DFT results

| Compound | Symmetry | System | Method | Remark | Surface energy [J m⁻²] |
|---|---|---|---|---|---|
| Sm2FeIr3 | R-3m | (11-26)-oriented surface | r2SCAN | - | 1.95 |
| V2Fe3Pt3 | Pmmm | (001)-oriented surface | r2SCAN | - | 2.30 |
| Na2MgBr2Cl2 | Cmmm | (010)-oriented surface | r2SCAN+rVV10 | - | 0.29 |
| Fe4GaAl3 | I4/mmm | (110)-oriented surface | r2SCAN | - | 1.62 |
| MgTi3N4 | Pm-3m | (100)-oriented surface | r2SCAN | - | 1.37 |
| ReGaGe | I4mm | (103)-oriented surface | r2SCAN | - | 2.06 |
| chalcopyrite cadmium tin phosphide | - | (211)-oriented surface | r2SCAN | - | 0.73 |
| Ni5(PO4)4 | P-1 | (101)-oriented surface | r2SCAN | - | 0.78 |
| Zr2GaSi | Amm2 | (100)-oriented surface | r2SCAN | - | 1.94 |
| FeCo5Ga6 | Immm | (110) surface | r2SCAN | - | 1.66 |
| Pd4GeSb | Pnma | (011)-oriented surface | RPBE | - | 0.73 |
| CsBS2 | Immm | (110)-oriented surface | r2SCAN | - | 0.01 |
| Mg8Hg4Zn3BeS16 | I-4m2 | (001)-oriented surface | r2SCAN | - | 0.68 |
| Mg8Cd7ZnTe4Se12 | P1 | (210)-oriented surface | r2SCAN | - | 0.40 |
| Mg2CdTeSe2 | P3m1 | (01-14)-oriented surface | r2SCAN+rVV10 | - | 0.48 |
| BiNi2Te2 | P6_3/mmc | (0001)-oriented surface, spin-unpolarized | r2SCAN+rVV10 | - | 0.26 |
| W2CuAl5 | P4/mmm | (001)-oriented surface | r2SCAN | - | 2.21 |
| Tl2ThSe3 | P21/m | (101) surface | r2SCAN+rVV10 | perhaps lowered by a distortion | 0.34 |
| HgCd3Pb2 | R-3m | (01-12) surface | r2SCAN | - | 0.34 |
| Zr2VAl3 | R-3m | (11-23)-oriented surface | r2SCAN | - | 1.94 |
| TbZn2Ga2 | I4/mmm | (103)-oriented surface | r2SCAN | - | 1.14 |
| Cu7AuIn8Te16 | I-4 | (114)-oriented surface | r2SCAN | - | 0.36 |
| Bi2TeS5 | Pmmn | (121) surface | r2SCAN+rVV10 | perhaps lowered by a distortion | 0.32 |
| Ba4InO | Cmcm | (130)-oriented surface | r2SCAN+rVV10 | perhaps lowered by a distortion | 0.49 |